Computed values

HSE06 run on monoclinic HfO2 in P21/c, Ti on Hf's site next to interstitial N, charge 0, spin 1/2, about C1 symmetry, nucleus: Hf with 7 O at 2.05 to 2.54 Å and 1 N at 2.45 Å, 2.45 Å from the atom with the most spin (remark: hardly checked against measurements for such a metal; this charge is never the stable one; the isotropic part lacks core polarization) finished: smallest-magnitude principal value of the ¹⁷⁷Hf hyperfine tensor = 2.20 MHz, ¹⁷⁷Hf principal hyperfine coupling constant (middle by magnitude) = 3.11 MHz, largest-magnitude principal value of the ¹⁷⁷Hf hyperfine tensor = 9.46 MHz
HSE06 run on ordered Hf0.5Zr0.5O2 in Pc, no. 7, defect pair of a La-on-Zr substitution and an Y-on-Zr substitution (La_Zr–Y_Zr), polar orthorhombic phase, Hf and Zr in alternate (001) planes, charge -1, spin 1/2, about C1 symmetry, nucleus: Hf with 7 O at 2.03 to 2.29 Å, 4.04 Å from the atom with the most spin (remark: this charge is never the stable one; the isotropic part lacks core polarization) finished: smallest-magnitude principal value of the ¹⁷⁷Hf hyperfine tensor = 13.5 MHz, ¹⁷⁷Hf principal hyperfine coupling constant (middle by magnitude) = 13.9 MHz, largest-magnitude principal value of the ¹⁷⁷Hf hyperfine tensor = 27.8 MHz